Q: What does r²SCAN give for tetragonal Zr$_2$Rh$_5$AlB$_2$ (P4/mbm)?
A: The reflectance (450 nm) is 43 %, the reflectance (550 nm) is 50 %, the reflectance (633 nm) is 53 % and the reflectance (650 nm) is 53 %.

Task: estimate the r²SCAN result for tetragonal Y$_2$Pt$_3$CuGa$_4$ (P-4m2).
Answer: reflectance (450 nm) 44 %, reflectance (550 nm) 55 %, reflectance (633 nm) 65 % and reflectance (650 nm) 66 %